Calculated properties

According to r2SCAN+rVV10, antipolar Pbca-ZrO$_{2}$ with 6.25% of the host cations replaced by germanium (epitaxially strained to the (001) plane of the polar phase at +2% biaxial strain, in its own lowest-energy orientation, single Zr$_{30}$Ge$_{2}$O$_{64}$ SQS) has a mean Bader charge of Ge of 2.46 e, a mean Bader charge of Zr of 2.69 e and a mean Bader charge of O of -1.34 e.